Simulation summary

OH- and NH-terminated β-Si3N4(0001) (6.0 OH/nm², 6.0 NH/nm²), dicarbonyl(cyclopentadienyl)(ethyl)ruthenium adsorbed, 1.50 nm² cell | transition-state theory on r²SCAN+rVV10 (remark: not checked against measurements; the slab has a lower form) | Arrhenius E_des for intact molecular desorption at 250 °C 0.63 eV | log10 of the attempt frequency for molecular desorption in s⁻¹ at 250 °C 17.6 | log10 of the rate constant for non-dissociative desorption in s⁻¹ at 150 °C 10.0 | log10 of the rate constant for non-dissociative desorption in s⁻¹ at 250 °C 11.5 | log10 of the rate constant for non-dissociative desorption in s⁻¹ at 350 °C 12.4 | log10 of the rate constant for non-dissociative desorption in s⁻¹ at 450 °C 13.1
clean (0001) surface of ruthenium, bis(ethylcyclopentadienyl)ruthenium adsorbed on a full inhibitor layer of 1,2,4-triazole (bound by triazole → C2H3N3*; 3.8 per nm²), less one molecule per cell,, 1.57 nm² cell | transition-state theory on rev-vdW-DF2//r²SCAN+rVV10 (remark: not checked against measurements; with estimated vibrations) | Arrhenius E_des for intact molecular desorption at 250 °C 0.77 eV | log10 of the rate constant for non-dissociative desorption in s⁻¹ at 150 °C 9.1 | log10 of the rate constant for non-dissociative desorption in s⁻¹ at 250 °C 10.8 | log10 of the rate constant for non-dissociative desorption in s⁻¹ at 350 °C 12.0
amorphous SiO2 with 4.1 OH per nm², p-toluidine adsorbed, 1.45 nm² cell | transition-state theory on optB88-vdW//r²SCAN+rVV10 (remark: not checked against measurements; one patch of a glass that a learned potential made; the slab has a lower form) | Arrhenius E_des for intact molecular desorption at 250 °C 1.27 eV | log10 of the rate constant for non-dissociative desorption in s⁻¹ at 150 °C 3.4 | log10 of the rate constant for non-dissociative desorption in s⁻¹ at 250 °C 6.3 | log10 of the rate constant for non-dissociative desorption in s⁻¹ at 350 °C 8.3 | log10 of the rate constant for non-dissociative desorption in s⁻¹ at 450 °C 9.7
hydroxylated monoclinic ZrO2(-111), with 4.5 bridging OH per nm², tetrakis(dimethylamido)hafnium adsorbed on a full inhibitor layer of ethanol (bound by EtOH + OH* → C2H5O* + H2O; 4.5 per nm²), less one molecule per cell,, 1.33 nm² cell | transition-state theory on r²SCAN+rVV10 (remark: not checked against measurements; with estimated vibrations) | Arrhenius E_des for intact molecular desorption at 250 °C 1.12 eV | log10 of the attempt frequency for molecular desorption in s⁻¹ at 250 °C 22.7 | log10 of the rate constant for non-dissociative desorption in s⁻¹ at 150 °C 9.4 | log10 of the rate constant for non-dissociative desorption in s⁻¹ at 250 °C 11.9